| Compound | System | Theory | Remark | Adsorption energy relative to that on the clean surface (positive = destabilized) [eV] |
|---|---|---|---|---|
| SiH2I2 adsorbed on Co/Si-terminated CoSi(100) precovered with 20.5 Co per nm² | 1.17 nm² cell | optB88-vdW//rev-vdW-DF2 | the same calculation in rev-vdW-DF2 missed its lab check on clean surfaces; an adsorbed state may be short-lived; it may split as it lands; an adsorbate has partly split; it binds differently on the clean surface | 0.93 |
| RuCl2(CO)3(ads) on Cl-precovered Ru(0001) with an Cl areal density of 3.9 × 10^14 cm⁻² | surface cell area 1.02 nm² | rev-vdW-DF2 | this method missed its lab check on clean surfaces; the layer rearranges into a higher form than its reference, and a lower one may exist; an adsorbed state may be short-lived; it may split as it lands | 0.84 |
| atomic O adsorbed on Mo(110) precovered with 1.1 PhMe per nm² | surface cell area 1.75 nm² | RPBE//rev-vdW-DF2 | the same calculation in rev-vdW-DF2 missed its lab check on clean surfaces; the clean surface's cell may differ in width | 0.05 |
| Si2Cl6 on dmap-precovered Ni/Si-terminated NiSi(111) (1.9 dmap/nm²) | 1.54 nm² cell, dmap: 1-dimethylamino-2-propoxide | rev-vdW-DF2 | this method missed its lab check on clean surfaces; the layer has a lower arrangement that the search missed; the clean surface's cell may differ in width | -0.02 |